Task: estimate the r²SCAN on r²SCAN+rVV10 geometries result for a Mo atom (bonded to 6 F) of intact adsorbed MoF6 on Mo(110)-(2×1)-O (θ = 1/2, 3-fold hollow sites) (surface concentration Γ = 0.89 nm⁻²) (remark: partly dissociated, with a bond stretched by over 18%; at best metastable, as a reacted form is lower; a bond of the surface opens).
Answer: Bader charge of Mo (ground state) 2.55 e, Bader charge of Mo (with the core hole, counting its charge) 2.26 e, local spin moment of Mo (ground state) 1.49 μB, local spin moment of Mo (with the core hole) 2.35 μB and adsorbate's gain of Bader electrons with the core hole (which overstates the charge transfer) 1.15